| formula | system | theory | remark | result |
|---|---|---|---|---|
| Si DB (3 N back-bonds) with P on the Si site, Si3N4 on polar Al0.25Ga0.75N, near-interface | a-Si3N4/Al0.25Ga0.75N(000-1) N-face, interface 2, 1.0 Å into the a-Si3N4 | TASK | one site in one model; the same calculation in HSE06 missed its lab check | defect transition level (0/-1) above E_V of Al0.25Ga0.75N 3.45 eV; defect transition level (-1/-2) above E_V of Al0.25Ga0.75N 3.68 eV |
| oxygen on the nitrogen site near the Al2O3/Al0.25Ga0.75N(0001) interface | d = 3.6 Å into Al0.25Ga0.75N, interface 1: Ga-polar Al0.25Ga0.75N(0001)/Al2O3 | TASK | one site in one model; the same calculation in HSE06 missed its lab check | defect transition level (+1/-1) above E_V of Al0.25Ga0.75N 3.59 eV |
| Al_Si near the interface of the SiO2-capped polar faces of Al0.25Ga0.75N | N-face (000-1) Al0.25Ga0.75N/a-SiO2 interface 2, site 1.9 Å into the SiO2, bonded to 1 N + 3 O | hybrid DFT (HSE06) | one site in one model; includes a wider rearrangement of the stack; involves a charge at which the stack's own anions bond to each other; this method missed its lab check | defect transition level (+1/0) above E_V of Al0.25Ga0.75N 1.09 eV; E_C − E_t (+1/0, Al0.25Ga0.75N) 2.63 eV; (+1/0) charge transition level above the a-SiO2 VBM 1.94 eV; E_C − E_t (+1/0, a-SiO2) 5.53 eV |